DFT results

InGaZnO₄ in the amorphous phase, Ga atom (with a share of the trapped electrons; neighbours O at 1.85, 1.86 and 1.93 Å; nearest metal In at 2.73 Å; 1.71 Å from the defect) at an O vacancy (charge 0; the missing O was bonded to 2 In and 1 Ga; nearest metals In at 1.4 Å, Ga at 1.7 Å, In at 2.2 Å, Ga at 3.7 Å and Ga at 3.7 Å)
functional: HSE06 on r2SCAN geometries
remark: such values missed their lab check; a learned potential made the glass; the sign means little, as η is near 1
⁷¹Ga QCC (C_Q): 9.4 MHz
asymmetry parameter η of the electric field gradient tensor: 0.86